At the rev-vdW-DF2 level, monolayer WS2 with an adsorbed W_6 cluster (without surface reaction) (remark: the same calculation in r2SCAN+rVV10 missed its lab check) shows an energy of the heaped or upright form less the flat-lying form of -2.98 eV.
According to transition-state theory on r2SCAN+rVV10, MoOCl4 adsorbed on Cl-covered m-HfO2(-111) (terminal: 2.3 nm⁻², bridging: 6.9 nm⁻²) (A = 1.31 nm² per cell) (remark: not checked against measurements; includes the strain of a crowded layer) has an Arrhenius parameter E_a of molecular desorption at 250 °C of 0.50 eV, a log10 of the pre-exponential factor for molecular desorption in s⁻¹ at 250 °C of 16.8, a log10 of the first-order rate constant for molecular desorption in s⁻¹ at 150 °C of 10.8, a log10 of the first-order rate constant for molecular desorption in s⁻¹ at 250 °C of 12.0 and a log10 of the first-order rate constant for molecular desorption in s⁻¹ at 350 °C of 12.7.
At the LC-ωPBE-D3(BJ)/SMD//B3LYP-D4 level, neutral Si–N hydrolysis of SiF3-N(SiH3)2 (Si3N4 cluster model) in water (extra explicit H2O: 3, medium: pure water, mechanism: associative) (remark: this method missed its lab check; ωB97M-V's Si-N barriers are far below those from measured etch rates) shows a maximum Gibbs energy rise from the reactants or any minimum to a later transition state at 25 °C of 32.8 kJ/mol and a log10(k_Eyring/s⁻¹) per bond at 25 °C in pure water of 7.1.
According to r2SCAN meta-GGA, Cl at the Σ5 (310)[001] symmetric tilt grain boundary in bcc Mo (one solute atom per 0.78 nm²) (remark: only its sign was checked against measurements) has a Rice-Wang ΔW_sep per solute, no solute migration to a better surface site after cleavage (< 0 embrittling) of -4.51 eV and a ΔW_sep (solute at its as-cleaved surface site) of -0.92 J m⁻².
According to HSE06-D3(BJ)//r2SCAN+rVV10, the reaction O-H* + Ru(EtCp)2 → O-Ru(EtCp)* + EtCpH (Ru(EtCp)2 = bis(ethylcyclopentadienyl)ruthenium) at a full inhibitor layer of butylphosphonic acid (bound by BuPO3H2 + OH* → PC4H10O3* + H2O; 5.4 per nm²), less one molecule per cell, on amorphous Al2O3 surface with an OH density of 7.2 nm⁻² (A = 1.11 nm² per cell) (remark: not checked against measurements; a structure isn't fully relaxed; from a constrained structure, not a true saddle; one patch of a glass that a learned potential made; the reference layer relaxed to a lower form; the slab has a lower form) has a TS energy relative to separated reactants of 5.69 eV, a ΔE‡ (from the adsorbed state) of 6.50 eV and an increase in TS energy caused by the inhibitor, relative to the uninhibited surface, each at its best site of 4.74 eV.
According to ωB97M-V//ωB97X-D3(BJ), the gas-phase dissociation PBr⁻ → P + Br⁻ (remark: not checked against measurements) has a fragmentation energy at 0 K of 0.83 eV.
According to r2SCAN with semicore states, an O atom (bonded to 1 In, 1 Ga and 1 Zn at 1.85 to 2.08 Å) in amorphous InGaZnO4 generated with a cooling rate of 270 K/ps (quenched sample no. 3, free of defects) (remark: such values missed their lab check; a learned potential made the glass) has a ¹⁷O quadrupolar coupling constant C_Q of 4.37 MHz.
At the rev-vdW-DF2//r2SCAN+rVV10 level, the ligand transfer O* + NbF5 → O-NbF4* + F*, which hands F to a top Ti atom (originally bonded to 5 O) on bare anatase TiO2(101) (surface area of 1.55 nm² per cell) (remark: not checked against measurements) shows an E_ads of the reactant prior to reaction (more negative = stronger binding) of -1.70 eV, a ΔE from the separated reactants to the product of -1.43 eV and a best-site reaction energy, ΔE_r, with the separated reactants as the zero of energy of -1.55 eV.
According to rev-vdW-DF2, the Rh(CH2CHCH2)(CO)2/Rh(211) adsorption system (remark: this method missed its lab check on binding energies) has a ΔG_ads (harmonic approximation, 200 °C, 10 Pa) of -2.91 eV, a ΔG_ads (harmonic approximation, 300 °C, 10 Pa) of -2.61 eV and a ΔG_ads (harmonic approximation, 400 °C, 10 Pa) of -2.33 eV.
According to r2SCAN-D4//ωB97X-D3(BJ), the gas-phase dissociation NbO2Cl → NbO2 + Cl (remark: not checked against measurements) has a bond dissociation energy (BDE) at 0 K of 4.72 eV.
According to B2GP-PLYP-D3(BJ)//ωB97X-D3(BJ), the reaction FSO3H(g) → OSFO2(g) + H(g) (parent molecule: fluorosulfonic acid) (remark: not checked against measurements) has a bond dissociation energy (BDE) at 0 K of 4.63 eV.
At the ωB97M-V//ωB97X-D3(BJ) level, the product complex of the gas-phase ligand exchange Pt(acac)2 + Zn(C2H5)2 → Pt(C2H5)(acac) + Zn(C2H5)(acac) (singlet; acac: acetylacetonate) (remark: not checked against measurements) shows an enthalpy minus the summed enthalpies of the isolated reactants, all at 298 K of -124.8 kJ/mol.
At the DD-PBE0 level, interstitial O in amorphous In-Ga oxide (In:Ga = 3:1) (at a site where it rests at charge 0 as a peroxide ion, with O bonded to Ga at 2.04 Å, In at 2.14 Å, and O bonded to In at 2.16 Å, In at 2.32 Å, In at 2.40 Å, Fermi level at the conduction band minimum, against ½O2) (remark: a learned potential made the glass; not checked against measurements, and a related check on crystals missed; a single hole may be bound too weakly; one site in one model) shows a defect formation energy E^f[X^q] for q = -1 of 0.70 eV.
According to r2SCAN+rVV10 on r2SCAN geometries, an interstitial metal atom, La, in a-SiN:H with hydrogen concentration of 20 at.% (charge +3, Fermi level at the gap centre, ⟨lowest-energy site⟩ averaged over the simulation cells) (remark: not checked against measurements; the glass is a bond-switching model; the guest binds to a flaw of the glass in some cells) has an E_sol (ref. bulk La) of -0.77 eV and a solution energy relative to a free lanthanum atom of -4.98 eV.
According to HSE06 on r2SCAN geometries, an O atom (bonded to 2 In, 1 Ga and 1 Zn; 3.84 Å from the defect) at an O vacancy holding one H (charge +1; as H on metal; the missing O was bonded to 2 In and 1 Zn; nearest metals In at 1.9 Å, In at 2.2 Å, Zn at 3.0 Å, Ga at 3.2 Å and In at 3.7 Å) in a-InGaZnO (In:Ga:Zn = 3:1:1) (remark: such values missed their lab check; a learned potential made the glass; includes a lasting rearrangement of the glass) has a ¹⁷O quadrupolar coupling constant C_Q of -3.87 MHz.
At the transition-state theory on CCSD(T)//PBE0-D3(BJ) level, the gas-phase reaction SiH(NMe2)3 + H2O → Si(NMe2)3(OH) + H2 (remark: not checked against measurements; the barrier from the reactants' complex may be much higher) shows a log10 of the effective first-order rate constant in s⁻¹ for 100 Pa of coreactant at 200 °C of -15.1, a log10 of the effective first-order rate constant in s⁻¹ for 100 Pa of coreactant at 300 °C of -12.1 and a log10 of the effective first-order rate constant in s⁻¹ for 100 Pa of coreactant at 400 °C of -10.0.